crystal & symmetry & method & result \\
\hline
CsCeSe2 & P63/mmc & r²SCAN+rVV10 shifted to the HSE06 gap & calculated absorption onset relative to the band gap 0.04 eV; η$_{max}$ of an ideal 0.5 μm thick solar cell (direct transitions only) 3.2 % \\
Cs$_{3}$BiF$_{7}$ & Cm & r²SCAN shifted to the HSE06 gap & calculated absorption onset relative to the band gap 0.10 eV; lowest photon energy with direct absorption coefficient α$_{dir}$ ≥ 10 μm⁻¹ 1.49 eV; η$_{max}$ of an ideal 0.5 μm thick solar cell (direct transitions only) 3.6 % \\
Ba$_{3}$CeNp$_{2}$O$_{9}$ & P$\bar{3}$m1 & r²SCAN shifted to the HSE06 gap & calculated absorption onset relative to the band gap 0.26 eV; lowest photon energy with direct absorption coefficient α$_{dir}$ ≥ 10 μm⁻¹ 2.64 eV; α$_{dir}$(589 nm) 0.00 per μm; η$_{max}$ of an ideal 0.5 μm thick solar cell (direct transitions only) 9.7 % \\
ordered TeIBr & P1 & r²SCAN+rVV10 shifted to the HSE06 gap & calculated absorption onset relative to the band gap 0.18 eV; α$_{dir}$(589 nm) 14 per μm \\
RbPo & Pbam & r²SCAN shifted to the HSE06 gap with spin–orbit coupling & calculated absorption onset relative to the band gap 0.20 eV; α$_{dir}$(589 nm) 40 per μm \\
K$_{4}$Ru$_{2}$H$_{7}$P$_{4}$O$_{18}$ & P2$_{1}$/c & r²SCAN shifted to the HSE06 gap & calculated absorption onset relative to the band gap 0.00 eV; lowest photon energy with direct absorption coefficient α$_{dir}$ ≥ 10 μm⁻¹ 1.96 eV; α$_{dir}$(589 nm) 0.00 per μm; η$_{max}$ of an ideal 0.5 μm thick solar cell (direct transitions only) 3.8 % \\
Cs6Br3Cl2 & C2/m & r²SCAN+rVV10 shifted to the HSE06 gap & calculated absorption onset relative to the band gap 0.20 eV; lowest photon energy with direct absorption coefficient α$_{dir}$ ≥ 10 μm⁻¹ 0.94 eV; α$_{dir}$(589 nm) 5.0 per μm; η$_{max}$ of an ideal 0.5 μm thick solar cell (direct transitions only) 14.6 % \\
BaBiF$_{6}$ & P4$_{2}$/mcm & r²SCAN shifted to the HSE06 gap & calculated absorption onset relative to the band gap 0.00 eV; lowest photon energy with direct absorption coefficient α$_{dir}$ ≥ 10 μm⁻¹ 1.56 eV; α$_{dir}$(589 nm) 0.00 per μm; η$_{max}$ of an ideal 0.5 μm thick solar cell (direct transitions only) 7.9 % \\
PaOBr & P2/m & r²SCAN+rVV10 shifted to the HSE06 gap & calculated absorption onset relative to the band gap 0.00 eV; lowest photon energy with direct absorption coefficient α$_{dir}$ ≥ 10 μm⁻¹ 1.09 eV; α$_{dir}$(589 nm) 40 per μm; η$_{max}$ of an ideal 0.5 μm thick solar cell (direct transitions only) 31.9 % \\
BaFeAsF & P4/nmm & r²SCAN shifted to the HSE06 gap & calculated absorption onset relative to the band gap 0.15 eV; lowest photon energy with direct absorption coefficient α$_{dir}$ ≥ 10 μm⁻¹ 2.42 eV; α$_{dir}$(589 nm) 9.0 per μm; η$_{max}$ of an ideal 0.5 μm thick solar cell (direct transitions only) 24.8 % \\
Pb2UCl8 & C2/m & r²SCAN+rVV10 shifted to the HSE06 gap & calculated absorption onset relative to the band gap 0.16 eV; η$_{max}$ of an ideal 0.5 μm thick solar cell (direct transitions only) 0.8 % \\
Cs$_{2}$AgF$_{6}$ & I4/mmm & r²SCAN shifted to the HSE06 gap & calculated absorption onset relative to the band gap 0.36 eV; α$_{dir}$(589 nm) 0.00 per μm; η$_{max}$ of an ideal 0.5 μm thick solar cell (direct transitions only) 5.0 % \\
LaCe$_{2}$O$_{4}$Br & P2/m & r²SCAN+U shifted to the HSE06 gap & calculated absorption onset relative to the band gap 0.33 eV; lowest photon energy with direct absorption coefficient α$_{dir}$ ≥ 10 μm⁻¹ 5.93 eV; α$_{dir}$(589 nm) 0.31 per μm; η$_{max}$ of an ideal 0.5 μm thick solar cell (direct transitions only) 15.1 % \\
Ca$_{6}$N$_{3}$Se & P2$_{1}$/m & r²SCAN shifted to the HSE06 gap & calculated absorption onset relative to the band gap 0.24 eV; lowest photon energy with direct absorption coefficient α$_{dir}$ ≥ 10 μm⁻¹ 1.47 eV; α$_{dir}$(589 nm) 5.6 per μm; η$_{max}$ of an ideal 0.5 μm thick solar cell (direct transitions only) 26.1 % \\
C7H9N3O2 & P-1 & r²SCAN+rVV10 shifted to the HSE06 gap & calculated absorption onset relative to the band gap 0.07 eV \\
C$_{12}$N$_{2}$F$_{10}$ & C2/c & r²SCAN+rVV10 shifted to the HSE06 gap & calculated absorption onset relative to the band gap 0.15 eV \\